DFT results

InNb<sub>6</sub>Sn (Pm-3, No. 200), [001] axis strained uniaxially by +2% by r2SCAN => electronic DOS in a window of about ±0.2 eV centered on the Fermi energy 1.320 states/eV per atom, energy relative to the unstrained structure 1.614 meV per atom, uniaxial stress (tension positive) 2.197 GPa
Cd<sub>3</sub>S<sub>2</sub>Se<sub>2</sub>Sn (Cmmm, No. 65) by rev-vdW-DF2 => electronic DOS in a window of about ±0.2 eV centered on the Fermi energy 0.141 states/eV per atom, Hill-averaged shear modulus G<sub>H</sub> 29.30 GPa, polycrystalline Young's modulus (Hill) 76.08 GPa, polycrystalline Poisson's ratio ν (Hill average) 0.298, longitudinal sound speed in the polycrystalline material 4.111 km/s, polycrystalline transverse sound velocity 2.205 km/s